When Al substituting for Ga (12-fold site) in Zr3IrGa5 (P31m) (1 in 15) is calculated with rev-vdW-DF2, the density of states within about 0.4 eV of the Fermi energy is 0.431 states/eV per atom.
We ran r2SCAN on Ag3BiO4 (P-43n) and found that its density of states within about 0.4 eV of the Fermi energy is 0.445 states/eV per atom, its Voigt–Reuss–Hill shear modulus is 11.12 GPa, its modulus of elasticity (Hill average) is 32.35 GPa, its Poisson's ratio (Voigt–Reuss–Hill average) is 0.454, its polycrystalline longitudinal sound velocity is 3.923 km s⁻¹ and its transverse acoustic velocity vT in polycrystalline form is 1.139 km s⁻¹.
When the neutral point defect V_Co (16-fold site) in HfCo5 (F-43m) (periodic cell with 24 atoms) is calculated with HISS, the density of states within about 0.4 eV of the Fermi energy is 0.286 states/eV per atom.
When ZrCo4Au (F-43m) is calculated with HSE06, the density of states within about 0.4 eV of the Fermi energy is 0.346 states/eV per atom, the spin polarization near the Fermi level is -11.36 % and the maximum atom-resolved spin moment is 1.980 Bohr magnetons.
When the point defect Cu_Ir in D019 WIr3 (1-in-18 replacement) is calculated with HSE06, the density of states within about 0.4 eV of the Fermi energy is 0.423 states/eV per atom.
We ran r2SCAN on NiI3 (P321) and found that its density of states within about 0.4 eV of the Fermi energy is 0.781 states/eV per atom, its spin polarization near the Fermi level is 13.15 % and its maximum atom-resolved spin moment is 1.209 Bohr magnetons.
When Ti3Cu (P4/mmm) is calculated with SG4, the density of states within about 0.4 eV of the Fermi energy is 1.060 states/eV per atom.
When the neutral point defect V_Co (next to 2 Al, 6 Co and 4 Ti) in Ti2Co3Al3 (P4mm) (periodic cell with 32 atoms) is calculated with r2SCAN-L, the density of states within about 0.4 eV of the Fermi energy is 0.667 states/eV per atom.